Within PBEsol + defect scattering theory, off-center N on the Rh site in RhAl in Pm-3m, cubic (remark: not checked against measurements) is found to have a residual resistivity per atomic percent in the dilute limit of 18.7 μΩ cm per at.%.